DFT results

oxygen vacancy with incorporated hydrogen near the interface between amorphous HfO$_2$ and the amorphous SiO$_2$ beneath it, at a depth of 0.3 Å in amorphous HfO$_2$ from interface 1
functional: HISS
remark: one site in one model; a metastable level in HSE06; the passivant doesn't stay bonded at the defect; includes a wider rearrangement of the stack; the same calculation in HSE06 missed its lab check
(+3/+2) charge transition level above the VBM of amorphous HfO$_2$: 5.94 eV
(+2/+1) charge transition level above the VBM of amorphous HfO$_2$: 0.04 eV